crystal, system, functional, d(Ir-C) for the reacting bond of reactant 1 [angstrom], first-reactant Mayer bond order for the Ir–C bond that undergoes reaction, Ir Hirshfeld charge (first reactant) [e], d(Al–Cl) of the reacting bond in the second reactant [angstrom], "Al-Cl Mayer BO (reacting bond, reactant 2)", charge on the aluminum centre in the second reactant by Hirshfeld partitioning [e]
gas-phase ligand exchange Ir(EtCp)(cod) + AlCl3 → Ir(cod)Cl + Al(EtCp)Cl2, "cod: 1,5-cyclooctadiene", ωB97X-D3(BJ), 2.21, 1.95, 0.19, 2.07, 1.27, 0.54